With r²SCAN+rVV10, we obtain for the reaction Ta(NtBu)(NMe2)3 → C10H26N4Ta* + H* (by C-H scission; Ta(NtBu)(NMe2)3 = (tert-butylimido)tris(dimethylamido)tantalum) at a full inhibitor layer of butanethiol (bound by BuSH → C4H9S* + ½ H2; 5.7 per nm²), less one molecule per cell, on clean (0001) facet of Ru (1.57 nm² cell) (remark: not checked against measurements) a reaction energy from the separated reactants to the adsorbed products of 1.05 eV.
With HSE06-D3(BJ)//r²SCAN+rVV10, we obtain for the reaction F* + HfCl4 → Cl* + HfFCl3 at a full inhibitor layer of aniline (bound by aniline → aniline*; 0.9 per nm²) on a-Al2O3 (F coverage: 7.2 nm⁻²) (1.11 nm² cell) (remark: not checked against measurements; one patch of a glass that a learned potential made; the slab has a lower form) a transition-state energy relative to the separated reactants of -1.24 eV, an activation energy Ea referenced to the adsorbed state of 0.23 eV, a change in transition-state energy due to the inhibitor (inhibited − uninhibited, most favorable site on each) of -0.42 eV and a ΔEr for non-interacting reactants going to non-interacting products of -0.04 eV.
With transition-state theory on ωB97M-V//r²SCAN+rVV10, we obtain for the reaction HfCl4 → HfCl3* + Cl* at a full inhibitor layer of phenylphosphonic acid (bound by PhPO3H2 + OH* → PC6H5O3* + H* + H2O; 3.3 per nm²), less one molecule per cell, on a-HfO2 (6.7 OH/nm²) (1.19 nm² cell, gas at 10 Pa) (remark: not checked against measurements; in the adsorbed product the ligand only bridges to the surface; one patch of a glass that a learned potential made; the product can fall back, so it assumes a further step that takes 1 s; with estimated vibrations) a log10 of net reaction events per site per second at 150 °C, disregarding competing reactions of -5.6, a log10 of net reaction events per site per second at 250 °C, disregarding competing reactions of -4.5 and a log10 of net reaction events per site per second at 350 °C, disregarding competing reactions of -3.8.
Calculations on the reaction HfCp(NMe2)3 → C11H22HfN3* + H* (by C-H scission, on the surface's metal atoms; HfCp(NMe2)3 = (cyclopentadienyl)tris(dimethylamido)hafnium) on bare TaN(100), cubic phase, distorted (1.54 nm² cell) with RPBE//r²SCAN+rVV10 (remark: r2SCAN+rVV10 missed its lab check on barriers; a structure isn't fully relaxed; its electronic state is in doubt; the ideal slab's distortion is peculiar to this cell) yield a transition-state energy relative to the separated reactants of 1.58 eV.
Calculations on the reaction SiH(NMe2)3 → SiH(NMe2)2* + NMe2* (SiH(NMe2)3 = tris(dimethylamino)silane) at a full inhibitor layer of butanethiol (bound by BuSH → C4H9S* + ½ H2; 6.1 per nm²), less one molecule per cell, on clean (110) facet of W (1.48 nm² cell) with r²SCAN+rVV10 (remark: not checked against measurements; from a constrained structure, not a true saddle; the inhibitors move aside, over an unknown barrier; the reference layer relaxed to a lower form) yield a transition-state energy relative to the separated reactants of 3.96 eV, an activation energy Ea referenced to the adsorbed state of 4.49 eV and a change in transition-state energy due to the inhibitor (inhibited − uninhibited, most favorable site on each) of 6.05 eV.
With r²SCAN+rVV10, we obtain for H2 adsorbed on disordered RuO2 layer on Ru(0001), with 3.8 OH per nm² (a model of ruthenium's native oxide), carrying the product of WF6 → WF5* + F* (with further changes of bonds) (1.57 nm² cell) (remark: one patch of a glass that a learned potential made; the precursor's own reaction is doubtful) a minimum H(molecule)–O(surface) distance of 2.46 angstrom and a net QTAIM (Bader) charge of the adsorbed species of 0.01 e.
Calculations on the reaction Co(CO)3(NO) → Co(CO)3* + NO* at a full inhibitor layer of aniline (bound by aniline → C6H6N* + ½ H2; 4.5 per nm²) on bare TiN(100) (1.78 nm² cell) with optB88-vdW//r²SCAN+rVV10 (remark: not checked against measurements) yield a reaction energy from the separated reactants to the adsorbed products of 1.66 eV.
With optB88-vdW//r²SCAN+rVV10, we obtain for the reaction MoO2Cl2 → MoO2Cl2* (between the inhibitors) at a full inhibitor layer of butanal (bound by butanal → C4H7O* + ½ H2; 6.1 per nm²), less one molecule per cell, on clean (0001) facet of Co (1.47 nm² cell) (remark: not checked against measurements; the inhibitors move aside, over an unknown barrier; the reference layer relaxed to a lower form) a reaction energy from the separated reactants to the adsorbed products of -1.40 eV.
With transition-state theory on r²SCAN+rVV10, we obtain for the reaction O-[C3H9Si]* + Ru(EtCp)2 → O-Ru(EtCp)* + [C3H9Si]EtCp (Ru(EtCp)2 = bis(ethylcyclopentadienyl)ruthenium) at a full inhibitor layer of (dimethylamino)trimethylsilane (bound by SiMe3(NMe2) + H* → SiC3H9* + C2H7N; 2.5 per nm²), less one molecule per cell, on amorphous Si2N2O substrate exposing 1.7 NH2, 3.4 OH and 3.4 NH sites per square nanometer (1.18 nm² cell, gas at 10 Pa) (remark: not checked against measurements; a higher saddle may lie on the way; from a constrained structure, not a true saddle; its edge-sharing tetrahedra may be unusually reactive; one patch of a glass that a learned potential made; the slab has a lower form; with estimated vibrations) a log10 of net reaction events per site per second at 150 °C, disregarding competing reactions of -41.8, a log10 of net reaction events per site per second at 250 °C, disregarding competing reactions of -34.1 and a log10 of net reaction events per site per second at 350 °C, disregarding competing reactions of -28.8.
With transition-state theory on rev-vdW-DF2//r²SCAN+rVV10, we obtain for bis(ethylbenzene)molybdenum adsorbed on alpha-cristobalite SiO2(101) with 4.9 surface hydroxyls per nm² present as single silanols (1.63 nm² cell) (remark: not checked against measurements) an Arrhenius parameter Ea of molecular desorption at 250 °C of 0.74 eV, a log10 of the first-order rate constant for molecular desorption in s⁻¹ at 150 °C of 9.1, a log10 of the first-order rate constant for molecular desorption in s⁻¹ at 250 °C of 10.8, a log10 of the first-order rate constant for molecular desorption in s⁻¹ at 350 °C of 12.0 and a log10 of the first-order rate constant for molecular desorption in s⁻¹ at 450 °C of 12.7.
Calculations on the initial uptake of bis(ethylcyclopentadienyl)ruthenium with no inhibitor on Si0.5Ge0.5(100), with OH on each dimer's Si and H on its Ge, on alternate sides of the row versus methylated amorphous SiO2 (a model of SiOCH), with 2.8 Si-CH3 and 1.4 OH per nm² (precursor at 10 Pa) with transition-state theory on r²SCAN+rVV10 (no better than guessing on published processes) (remark: this method missed its lab check on sticking probabilities; first steps on ideal surfaces, not a film's selectivity; one patch of a glass that a learned potential made; the slab may have a lower form; this approach missed its lab check on selectivity; uptake on SiOCH may be too high; uptake on hydroxylated SiGe may be too high) yield a log10 of the uptake rate on hydroxylated SiGe over that on SiOCH at 250 °C of 2.1 and a log10 of the uptake rate on hydroxylated SiGe over that on SiOCH at 350 °C of 0.8.
With rev-vdW-DF2//r²SCAN+rVV10, we obtain for the reaction Hf(NMe2)4 → C8H23HfN4* + H* (by C-H scission; Hf(NMe2)4 = tetrakis(dimethylamido)hafnium) at a full inhibitor layer of butanoic acid (bound by nPrCOOH → C4H7O2* + ½ H2; 6.1 per nm²), less one molecule per cell, on clean (111) facet of Cu (1.48 nm² cell) (remark: not checked against measurements; a product has no bond to the surface, and might desorb; the inhibitors move aside, over an unknown barrier) a reaction energy from the separated reactants to the adsorbed products of 0.88 eV.
Calculations on the reaction Ru(tmm)(CO)3 → Ru(CO)3* + tmm* (Ru(tmm)(CO)3 = tricarbonyl(trimethylenemethane)ruthenium) on Mo(110), with half a layer of O in threefold hollows (2×1) (1.12 nm² cell) with RPBE//r²SCAN+rVV10 (remark: r2SCAN+rVV10 missed its lab check on barriers; crowded by its periodic images) yield a transition-state energy relative to the separated reactants of 2.24 eV and a max ΔE‡ from a minimum on the path of 0.99 eV.
Calculations on the reaction Ru(tmm)(CO)3 → Ru(tmm)(CO)2* + CO (Ru(tmm)(CO)3 = tricarbonyl(trimethylenemethane)ruthenium) at a full inhibitor layer of 1,2-ethanedithiol (bound by ethanedithiol + NH2* → C2H5S2* + NH3; 3.4 per nm²) on amorphous Si3N4 with 4.3 NH2 and 4.3 NH per nm² (1.16 nm² cell) with r²SCAN+rVV10 (remark: one patch of a glass that a learned potential made; the reference layer relaxed to a lower form; the slab has a lower form) yield a d(Ru–N) of the reacting pair at the TS of 3.23 angstrom and a d(Ru–C) of the reacting pair at the TS of 2.97 angstrom.
With transition-state theory on rev-vdW-DF2//r²SCAN+rVV10, we obtain for the reaction [C4H9S]* + Ru(tmm)(CO)3 → [C4H9S]Ru(tmm)(CO)2* + CO (Ru(tmm)(CO)3 = tricarbonyl(trimethylenemethane)ruthenium) at a full inhibitor layer of butanethiol (bound by BuSH + OH* → C4H9S* + H2O; 5.7 per nm²), less one molecule per cell, on model of the native oxide film on cobalt, wurtzite CoO(0001) with bridging OH at a surface density of 5.7 nm⁻² (1.40 nm² cell, gas at 10 Pa) (remark: not checked against measurements; from a constrained structure, not a true saddle; the final products' energy is unknown; this method nearly closes the oxide's gap; with estimated vibrations) a log10 of net reaction events per site per second at 150 °C, disregarding competing reactions of -49.9, a log10 of net reaction events per site per second at 250 °C, disregarding competing reactions of -40.5 and a log10 of net reaction events per site per second at 350 °C, disregarding competing reactions of -34.1.
Calculations on tetrakis(dimethylamido)zirconium adsorbed on a full inhibitor layer of aniline (bound by aniline + OH* → C6H6N* + H2O; 2.3 per nm²), less one molecule per cell, on hydroxylated monoclinic ZrO2(-111) with 4.5 bridging OH nm⁻² (1.33 nm² cell) with HSE06-D3(BJ)//r²SCAN+rVV10 (remark: not checked against measurements) yield an adsorption energy for molecular (undissociated) adsorption, negative if favorable of -2.31 eV.
Calculations on the reaction Hf(NMe2)4 → Hf(NMe2)3* + NMe2* (Hf(NMe2)4 = tetrakis(dimethylamido)hafnium) at a full inhibitor layer of butanethiol (bound by BuSH + OH* → C4H9S* + H2O; 5.5 per nm²) on hydroxylated wurtzite ZnO(0001), with 5.6 bridging OH per nm² (1.44 nm² cell, gas at 10 Pa) with transition-state theory on r²SCAN+rVV10 (remark: not checked against measurements; from a constrained structure, not a true saddle; the final products' energy is unknown; the polar slab has an unscreened field; with estimated vibrations) yield a log10 of net reaction events per site per second at 150 °C, disregarding competing reactions of -117.4, a log10 of net reaction events per site per second at 250 °C, disregarding competing reactions of -96.4 and a log10 of net reaction events per site per second at 350 °C, disregarding competing reactions of -82.1.
With transition-state theory on r²SCAN+rVV10, we obtain for the reaction Si-H* + Ru(dmbd)(CO)3 → Si-Ru(CO)3(dmbd·H)* (Ru(dmbd)(CO)3 = tricarbonyl(2,3-dimethylbutadiene)ruthenium) on Si(100)(2×1) saturated with one NH2/H pair per dimer (all NH2 on one side of the row) (1.18 nm² cell, gas at 10 Pa) (remark: this method missed its lab check on sticking probabilities; the saddle may be that of another motion; with estimated vibrations) a log10 of the frequency factor for reaction of the adsorbed molecule in s⁻¹ at 250 °C of 12.4 and a log10 of the forward rate constant from the adsorbed state (s⁻¹) at 250 °C of -2.9.
With transition-state theory on rev-vdW-DF2//r²SCAN+rVV10, we obtain for the reaction Mo(cht)(CO)2* + H2 → MoH(CO)2(cht·H)* on Cu2O(100) with 5.6 bridging OH per nm² (a model of copper's native oxide), carrying the product of Mo(cht)(CO)3 → Mo(cht)(CO)2* + CO (1.43 nm² cell, gas at 10 Pa) (remark: not checked against measurements; the product can fall back, so it assumes a further step that takes 1 s; the reference surface relaxed to a lower form; with estimated vibrations) a log10 of net reaction events per site per second at 150 °C, disregarding competing reactions of -17.9, a log10 of net reaction events per site per second at 250 °C, disregarding competing reactions of -16.4, a log10 of net reaction events per site per second at 350 °C, disregarding competing reactions of -15.4 and a log10 of net reaction events per site per second at 450 °C, disregarding competing reactions of -14.7.
Calculations on tricarbonyl(2,3-dimethylbutadiene)ruthenium adsorbed on bare NiSi(010), in the setting Pnma, whose b is the shortest axis (1.13 nm² cell) with rev-vdW-DF2//r²SCAN+rVV10 (remark: not checked against measurements; a lower, reacted state exists; includes a rearrangement of the surface; the slab has a lower form) yield an adsorption energy for molecular (undissociated) adsorption, negative if favorable of -1.77 eV.